According to r2SCAN+rVV10, one Sc atom on defect-free freestanding single-layer 1T-HfSe2 (at its adsorption site) (remark: the spin state depends on the k-mesh) has a Sc magnetic moment (Hirshfeld) of 0.45 μ_B and a total magnetic moment of 3 μ_B.